{"compound": "MoFe2Al", "space_group": "Fm-3m, #225", "method": "LDA", "magnetic moment per atom [μB per atom]": 0.18}